Computed values

At the PBEsol on r2SCAN geometries level, Hf diffusing by the vacancy mechanism in dimolybdenum carbide (Pbcn, orthorhombic) (on the Mo site, paired with a V_Mo, axes a < c < b, rich limits from the pure elements or spontaneous vacancy formation, competing phases ignored) (remark: the same calculation in r2SCAN missed its lab check; diffusion in real samples may be far faster) shows an activation energy of diffusion with equilibrium vacancies (Mo-rich) of 5.66 eV and an activation energy of diffusion with equilibrium vacancies (C-rich) of 5.35 eV. At the PBEsol on r2SCAN geometries level, Zn diffusing by the vacancy mechanism in titanium silicon carbide (P63/mmc, hexagonal) (Si-site substitutional–vacancy pair, vacancy also on the Si site) (remark: the same calculation in r2SCAN missed its lab check; diffusion in real samples may be far faster) shows an activation energy of diffusion with equilibrium vacancies (against bulk Si) of 3.34 eV. According to optB86b-vdW on r2SCAN geometries, Ni diffusing by the vacancy mechanism in AlOs (Pm-3m, cubic) (Os-substitutional, in a pair with V_Os, rich limits at Δμi = 0 or zero vacancy formation energy, whichever is reached first, without other compounds) (remark: the same calculation in r2SCAN missed its lab check; an upper bound; diffusion in real samples may be far faster) has an activation energy of diffusion with equilibrium vacancies (Os-rich) of 4.14 eV and an activation energy of diffusion with equilibrium vacancies (Al-rich) of 3.40 eV. According to optB86b-vdW on r2SCAN geometries, Be diffusing by the vacancy mechanism in TaTiN2 (I41/amd, tetragonal) (alloy with ordered site occupancy, diffusing atom at a N lattice site, forming a pair with a missing N atom) (remark: the same calculation in r2SCAN missed its lab check; diffusion in real samples may be far faster) has an activation energy of diffusion with equilibrium vacancies (against N2) of 4.45 eV. At the optB86b-vdW on r2SCAN geometries level, Mn diffusing by the vacancy mechanism in TiRu (Pm-3m, cubic) (Ru-substitutional, in a pair with V_Ru, rich limits at Δμi = 0 or zero vacancy formation energy, whichever is reached first, without other compounds) (remark: the same calculation in r2SCAN missed its lab check; an upper bound; diffusion in real samples may be far faster) shows an activation energy of diffusion with equilibrium vacancies (Ru-rich) of 6.75 eV and an activation energy of diffusion with equilibrium vacancies (Ti-rich) of 5.22 eV. According to optB86b-vdW on r2SCAN geometries, Co diffusing by the vacancy mechanism in palladium silicide (P-62m, hexagonal) (Pd-substitutional, in a pair with V_Pd, rich limits at Δμi = 0 or zero vacancy formation energy, whichever is reached first, without other compounds) (remark: the same calculation in r2SCAN missed its lab check; a lower path may be missing; diffusion in real samples may be far faster) has an activation energy of diffusion with equilibrium vacancies (Pd-rich) of 3.16 eV and an activation energy of diffusion with equilibrium vacancies (Si-rich) of 2.15 eV. According to PBEsol on r2SCAN geometries, Fe diffusing by the vacancy mechanism in titanium (P63/mmc, hexagonal) (Ti-site substitutional–vacancy pair, vacancy also on the Ti site) (remark: the same calculation in r2SCAN missed its lab check on differences between solutes; a lower path may be missing) has an activation energy of diffusion with equilibrium vacancies of 2.77 eV and an activation energy of diffusion at a fixed vacancy concentration of 0.55 eV. According to RPBE on r2SCAN geometries, Cr migration by the vacancy mechanism in V2N (P-31m) (on V's site, paired with a vacancy of V, rich limits set by the pure elements or spontaneous vacancies, ignoring other compounds) (remark: the same calculation in r2SCAN missed its lab check; diffusion in real samples may be far faster) has an activation energy of diffusion with equilibrium vacancies (V-rich) of 4.78 eV and an activation energy of diffusion with equilibrium vacancies (N-rich) of 3.50 eV. At the PBEsol on r2SCAN geometries level, Hf diffusing by the vacancy mechanism in titanium diboride (P6/mmm, hexagonal) (Ti-substitutional, in a pair with V_Ti, rich limits at Δμi = 0 or zero vacancy formation energy, whichever is reached first, without other compounds) (remark: the same calculation in r2SCAN missed its lab check; may not be converged with the cell's size; diffusion in real samples may be far faster) shows an activation energy of diffusion with equilibrium vacancies (Ti-rich) of 12.28 eV and an activation energy of diffusion with equilibrium vacancies (B-rich) of 8.89 eV. According to PBEsol on r2SCAN geometries, Au diffusing by the vacancy mechanism in molybdenum phosphide (P-6m2, hexagonal) (Mo-substitutional, in a pair with V_Mo, rich limits at Δμi = 0 or zero vacancy formation energy, whichever is reached first, without other compounds) (remark: the same calculation in r2SCAN missed its lab check; a structure wasn't relaxed in its final electronic state; a saddle isn't fully relaxed; diffusion in real samples may be far faster) has an activation energy of diffusion with equilibrium vacancies (Mo-rich) of 6.18 eV and an activation energy of diffusion with equilibrium vacancies (P-rich) of 4.65 eV. At the RPBE on r2SCAN geometries level, Mn diffusing by the vacancy mechanism in vanadium aluminum carbide (P63/mmc, hexagonal) (Al-site substitutional–vacancy pair, vacancy also on the Al site) (remark: the same calculation in r2SCAN missed its lab check; diffusion in real samples may be far faster) shows an activation energy of diffusion with equilibrium vacancies (against bulk Al) of 3.59 eV. At the optB86b-vdW on r2SCAN geometries level, Au diffusing by the vacancy mechanism in titanium monosilicide (Pnma, orthorhombic) (on the Ti site, paired with a V_Ti, axes b < c < a, rich limits from the pure elements or spontaneous vacancy formation, competing phases ignored) (remark: the same calculation in r2SCAN missed its lab check; diffusion in real samples may be far faster) shows an activation energy of diffusion with equilibrium vacancies (Ti-rich) of 5.97 eV and an activation energy of diffusion with equilibrium vacancies (Si-rich) of 4.42 eV. According to RPBE on r2SCAN geometries, Ni migration by the vacancy mechanism in TaN (P-62m) (on Ta's site, paired with a vacancy of Ta, rich limits set by the pure elements or spontaneous vacancies, ignoring other compounds) (remark: the same calculation in r2SCAN missed its lab check; may not be converged with the cell's size; diffusion in real samples may be far faster) has an activation energy of diffusion with equilibrium vacancies (Ta-rich) of 5.32 eV and an activation energy of diffusion with equilibrium vacancies (N-rich) of 3.35 eV. At the optB86b-vdW on r2SCAN geometries level, Zn migration by the vacancy mechanism in Ta2C (P-3m1) (on Ta's site, paired with a vacancy of Ta, rich limits set by the pure elements or spontaneous vacancies, ignoring other compounds) (remark: the same calculation in r2SCAN missed its lab check; diffusion in real samples may be far faster) shows an activation energy of diffusion with equilibrium vacancies (Ta-rich) of 8.12 eV and an activation energy of diffusion with equilibrium vacancies (C-rich) of 7.13 eV. At the r2SCAN level, Na diffusing by the vacancy mechanism in niobium (Im-3m, cubic) (Nb-site substitutional–vacancy pair, vacancy also on the Nb site) (remark: this method missed its lab check on differences between solutes) shows an activation energy of diffusion with equilibrium vacancies of 2.95 eV and an activation energy of diffusion at a fixed vacancy concentration of 0.17 eV. According to PBEsol on r2SCAN geometries, Mn migration by the vacancy mechanism in Ni3Si (Pm-3m) (on Ni's site, paired with a vacancy of Ni, rich limits set by the pure elements or spontaneous vacancies, ignoring other compounds) (remark: the same calculation in r2SCAN missed its lab check; an upper bound; diffusion in real samples may be far faster) has an activation energy of diffusion with equilibrium vacancies (Ni-rich) of 2.80 eV and an activation energy of diffusion with equilibrium vacancies (Si-rich) of 2.09 eV.